| formula | space group | system | method | remark | result |
|---|---|---|---|---|---|
| bare Si(100) slab with p(2×2) dimer buckling | - | C atom (in C6H15O3Si; bonded to 2 H, O and C; one of 2 alike) of reacted Si(OEt)4 (split into C6H15O3Si (on Si) and C2H5O (on Si)), adsorption density 0.85 nm⁻² | r2SCAN ΔSCF on r2SCAN+rVV10 geometries | its lab check passed, but had no case like this; other products may be lower; less sure, as electrons probably drifted into a level that the hole pulls down | binding energy E_b of the carbon 1s level with respect to the vacuum level of the surface without adsorbates (calibrated to one measured line) 292.89 eV |
| amorphous InGaZnO_x (In/Ga/Zn molar ratio 2/2/1) | - | In atom (bonded to 5 O at 2.07 to 2.31 Å), no defects, quench #5 | HSE06 on r2SCAN geometries | such values missed their lab check, which had only other elements; a learned potential made the glass | quadrupole coupling constant C_Q of ¹¹⁵In 93 MHz |
| gas-phase oxidative addition Rh(C2H4)(acac) + SiH2Cl2 → Rh(SiH2Cl)(C2H4)(acac)Cl | - | acac: acetylacetonate | ωB97X-D3(BJ) | - | Hirshfeld charge q_Rh in reactant 1 0.33 e; R_Si–Cl (reacting bond in reactant 2) 2.04 Å; second-reactant Mayer bond order for the Si–Cl bond that undergoes reaction 1.18; Hirshfeld charge on Si in the second reactant 0.35 e |
| amorphous InGaZnO4 | - | O atom (neighbours In at 2.11 Å (which has 5 O), In at 2.12 Å (5 O), In at 2.13 Å (5 O); 2.77 Å from the defect) at an O vacancy holding one H (charge +1; as H on metal; the missing O was bonded to 1 In, 1 Ga and 1 Zn; nearest metals Ga at 2.0 Å, Zn at 2.0 Å, In at 2.5 Å, Zn at 3.2 Å and In at 3.4 Å) | HSE06 ΔSCF on r2SCAN geometries | not checked against measurements; a learned potential made the glass; without the cell's charged background, about 0.2 eV higher per unit of positive charge | ΔBE(O 1s) relative to the O mean in the defect-free film 0.07 eV |
| hydroxylated (001) surface of anatase TiO2 with 4.7 terminal OH groups per nm² | - | surface O atom (bonded to H and Ti, and to Ti of the adsorbate; 0.5 Å above the adsorbate-free surface's top heavy atom) beside the adsorbed product of the step O-TiCl3* + H2O → O-TiCl2(OH)* + HCl (earlier: TiCl4 binds at O-H and loses Cl as HCl), adsorption density 0.78 nm⁻² | r2SCAN ΔSCF on r2SCAN+rVV10 geometries | its lab check passed, but had no case like this; the real surface's full reconstruction is left out; the product may have lower forms | binding energy E_b of the oxygen 1s level with respect to the vacuum level of the surface without adsorbates (calibrated to one measured line) 537.63 eV; O 1s binding energy shift relative to the substrate peak 1.97 eV; ΔBE_initial(O 1s) vs. substrate peak 0.59 eV; core-hole screening contribution to the O 1s BE shift relative to the substrate signal 1.38 eV |
| clean Ru(0001) | - | reaction HfI4 → HfI3* + I* at a full inhibitor layer of butanal (bound by butanal → C4H7O* + ½ H2; 3.8 per nm²), less one molecule per cell,, lateral cell area: 1.57 nm² | r2SCAN+rVV10 | not checked against measurements; from a constrained structure, not a true saddle; the inhibitors move aside, over an unknown barrier | ΔE‡ relative to the separated reactants -4.12 eV; transition-state energy difference between the inhibited and uninhibited surfaces (inhibited − uninhibited, each at its best site) 1.45 eV |
| reaction Al(CH3CH(CH2)CH3)(EtCp)* → Al(CH3CH(CH2)CH3)* + (EtCp)* on Al-terminated RuAl(100) | - | - | harmonic transition-state theory on optB88-vdW//rev-vdW-DF2 | the same calculation in rev-vdW-DF2 missed its lab check on barriers | lg(k_fwd/s⁻¹) at 200 °C 4.7; lg(k_fwd/s⁻¹) at 300 °C 6.2; lg(k_fwd/s⁻¹) at 400 °C 7.3; common logarithm of the rate constant of the back reaction in s⁻¹ per site, at 300 °C and unit coverages 7.9 |
| wurtzite AlN | - | point defect Cl_N, ground-state configuration in each charge state | DD-r2SCAN | not checked against measurements | relaxation volume in charge state +2 with the Fermi level at the valence band maximum 11.7 Å^3; relaxation volume of the defect with charge +2, electron chemical potential at the CBM 25.7 Å^3; slope of defect formation energy vs. (001) biaxial tensile strain, charge state +2, Fermi level at VBM -68 meV/%; dE^f/dε under [100] uniaxial tension, charge state +2, E_F = E_V -24 meV/% |
| the aqueous cleavage of the Ge-O bond of Ge(OH)3-OGeH3 (a cluster model of GeO2) by HF2⁻ | - | 3 further explicit waters, etchant at 1 mol/L, associative path | PBE0-D3(BJ)/SMD//B3LYP-D4 | this method missed its lab check | activation free energy at 25 °C (largest rise from the reactants or any earlier minimum) 41.7 kJ/mol; log10 k (Eyring, per bond, k in s⁻¹, 25 °C, 1 M etchant) 5.5 |
| amorphous Ga2O3 | - | O atom (neighbours Ga at 1.95 Å (which has 4 O), Ga at 1.95 Å (3 O), Ga at 1.96 Å (5 O); 2.04 Å from the defect) at an O vacancy holding one H (charge -1; as H on metal; the missing O was bonded to 3 Ga; nearest metals Ga at 1.7 Å, Ga at 1.8 Å, Ga at 2.5 Å, Ga at 3.0 Å and Ga at 3.7 Å) | LAK on r2SCAN geometries | such values missed their lab check; a learned potential made the glass; metals trap two of the electrons, and in HSE06 such forms are almost never as stable as charge +1 | C_Q(¹⁷O) 5.98 MHz; electric field gradient asymmetry parameter 0.38 |
| H-occupied O vacancy in amorphous In-Zn oxide with In:Zn = 1:5 | - | - | HISS | a learned potential made the glass; not checked against measurements; leaves out sites that trap nothing; some of its traps are shallow in r2SCAN, and may ionise in a larger cell | standard deviation of the (+1/-1) charge transition level over sites 0.39 eV; std. dev. of ε(+1/-1) across sites, each charge state taken after any hop to lower energy 0.40 eV |
| MoSi2 | No. 139 | C11b, [100](001) shear, all other σ_ij = 0 | r²SCAN | - | interatomic distance of the Si-Si neighbours stretched most by the load at 17.5% strain in shear 2.847 Å; interatomic distance of the Si-Si neighbours stretched most by the load at 21% strain in shear 2.909 Å; interatomic distance of the Si-Si neighbours stretched most by the load at 23.2% strain in shear 2.995 Å; interatomic distance of the Si-Si neighbours stretched most by the load at 23.9% strain in shear 3.024 Å; interatomic distance of the Si-Si neighbours stretched most by the load at 24.5% strain in shear 3.056 Å; interatomic distance of the Si-Si neighbours stretched most by the load at 25.4% strain in shear 3.104 Å |
| OH-terminated amorphous SiO2 (4.1 OH nm⁻²) | - | reaction [C4H6O2]H* + RuO4 → [C4H6O2]ORuO2(OH)* at a full inhibitor layer of butanoic acid (bound by nPrCOOH + OH* → C4H7O2* + H2O; 3.4 per nm²), lateral cell area: 1.45 nm² | rev-vdW-DF2//r2SCAN+rVV10 | not checked against measurements; one patch of a glass that a learned potential made; the slab has a lower form | ΔE‡ relative to the separated reactants 0.62 eV; E_a from the adsorbed state 1.03 eV; ΔE_rxn (separated reactants → adsorbed products) -1.10 eV |
| amorphous InGaZnO_x (In/Ga/Zn molar ratio 1/1/2) | - | In atom (neighbours O at 2.06, 2.12, 2.14 and 2.37 Å; nearest metal Zn at 2.80 Å; 1.93 Å from the defect) with the most spin in its sphere at an O vacancy holding one H (charge 0; as H on metal; the missing O was bonded to 2 Ga and 1 Zn; nearest metals In at 1.9 Å, Zn at 2.2 Å, Ga at 2.7 Å, In at 3.0 Å and Ga at 3.1 Å) | LAK on r2SCAN geometries | a learned potential made the glass; it may ionize in a larger cell; this form is never the stable one in HSE06 | N_s↑ − N_s↓ in the atom's PAW sphere 0.135 electrons; p-projected spin density integrated over the atomic PAW sphere 0.081 electrons; spin-up minus spin-down d occupation in the atom's PAW sphere 0.004 electrons |
| NiSi2 | No. 225 | freestanding 1.71-nm-thick (110)-oriented thin film, 9-atomic-layer-thick film | PBEsol on rescaled r2SCAN geometries | this method missed its lab check on elements' work functions | work function 4.66 eV |
| surface reaction MoO2Cl2_ads → MoOCl2_ads + O_ads on Mo(110) with 7.1 × 10¹⁴ cm⁻² of preadsorbed CH3 | - | simulation cell of 1.12 nm² in the surface plane | optB88-vdW//rev-vdW-DF2 | the same calculation in rev-vdW-DF2 missed its lab check on clean surfaces' barriers; the saddle has no imaginary mode on a rigid slab | activation barrier relative to the adsorbed reactant 0.18 eV; E_TS relative to the gas-phase reactant -2.59 eV; change in apparent activation energy relative to the clean surface, both measured from the gas phase 2.12 eV |
| Cl-terminated Si(001)-(2×1) with one subsurface C atom directly below the reaction site | - | reaction GeH4(g) + Cl* → H* + GeH3Cl(g) (exchange with a surface group; the two bonds swap partners) at a surface Si atom, 2.36 nm² slab cell | ωB97M-V//r2SCAN+rVV10 | not checked against measurements | E_ads of the unreacted molecule (negative = bound) -0.17 eV; energy of the separated products relative to the separated reactants 0.22 eV; energy of reaction from isolated reactants to adsorbed products, before any product desorbs -0.05 eV; E_des (product) 0.26 eV |
| bare wurtzite ZnO(10-10) | - | ordered monolayer of the phosphonic acid C4H11O3P (R-PO(OH)2 → RPO3H* + H*, R = butyl, H* on a surface anion), packing density 3.98 molecules/nm², 2 per supercell | rev-vdW-DF2 | not checked against measurements; a proton has passed between the heads, so the equation gives their average form | reaction energy per molecule relative to the uncoated surface and gas-phase molecules (negative = favorable) -3.15 eV; area-normalized reaction energy with respect to the uncoated substrate and the vapor (negative values favorable) -12.5 eV/nm² |
| 5-layer stack of MoS2 in AbA BcB CaC AbA BaB stacking | - | site letters run upward through the stack, cations lowercase and anions uppercase | r2SCAN+rVV10 | not checked against measurements | electrostatic potential offset of layer 5 relative to layer 4 (averaged over each layer's atoms, layers labelled from the bottom) -8.7 mV; number of electrons transferred per unit area from layer 4 to layer 5 above it 0.05 ×10¹² cm⁻² |
| bare amorphous Al2O3 surface | - | reaction Al* + 3 HCl(g) + NH3(g) → Al vacancy holding 3 H + AlCl3(NH3)(g) at a top Al atom (originally bonded to 3 O), lateral cell area of 1.11 nm² | ωB97M-V//r2SCAN+rVV10 | not checked against measurements; one patch of a glass that a learned potential made | overall reaction energy, normalised to the number of atoms removed -3.63 eV |
| polar orthorhombic (Pca21) Hf0.75Zr0.25O2 with Sr on 6.25% of the cation sites and compensating vacancies on 3.12% of the O sites | - | stress-free, one quasi-random Hf23Zr7Sr2O62 cell, single domain, axis 1 the long one and 3 along the polarization as counted from fluorite | r²SCAN | not checked against measurements | stiffness coefficient C44 88 GPa; stiffness coefficient C55 75 GPa; stiffness coefficient C66 105 GPa |
| reaction RhCl(PF3)2(g) + SiH3N(CH3)2(g) → Rh(N(CH3)2)(PF3)2(g) + SiH3Cl(g) (ligand exchange) | - | - | collision-limit rate theory on ωB97M-V//ωB97X-D3(BJ) | not checked against measurements; no saddle was found, and the real rate may be far lower | upper bound on log10 k_HPL at 100 °C (k in cm³/molecule/s) -15.4; upper bound on log10 k_HPL at 200 °C (k in cm³/molecule/s) -14.3; upper bound on log10 k_HPL at 300 °C (k in cm³/molecule/s) -13.6; upper bound on log10 k_HPL at 400 °C (k in cm³/molecule/s) -13.2 |
| gaseous ZnHBr | - | name: bromohydridozinc | ωB97M-V//ωB97X-D3(BJ) | - | Br 4p character of the orbital vacated on vertical ionization 98 %; rms radius of the hole orbital for vertical ionization 1.3 Å |
| defect complex of an oxygen vacancy and an added hydrogen atom near the a-Al2O3/a-InGa3Zn2O8 heterointerface | - | 0.4 Å deep in a-Al2O3, measured from interface 2 | HSE06 | one site in one model; includes a wider rearrangement of the stack; a lower structure may be missing; the passivant doesn't stay bonded at the defect; not checked against measurements | E_bind of H (isolated-atom reference, positive = stable against loss of the atom), E_F at the amorphous InGa3Zn2O8 VBM 5.28 eV; energy released on binding a free H atom, with the Fermi level at mid-gap of amorphous InGa3Zn2O8 3.85 eV; binding energy of H relative to a free H atom (positive if bound), Fermi level at the CBM of amorphous InGa3Zn2O8 2.42 eV |